formula  case  functional  remark  harmonic wavenumber [cm^-1]
SiO$_{2}$(101) (α-cristobalite, 4.9 single silanols/nm²)  band of the symmetric C-H stretch of CH3 bonded to C (one mode per cell) at the reacting site after the step O-MoCl4* + AlEt3 → O-MoEtCl3* + AlEt2Cl (earlier: MoCl5 binds at O-H and loses Cl as HCl), slab model with a cell area of 1.6 nm²  PBEsol  such values missed their lab check in r2SCAN+rVV10; another conformer than in r2SCAN+rVV10; the product may have lower forms  2942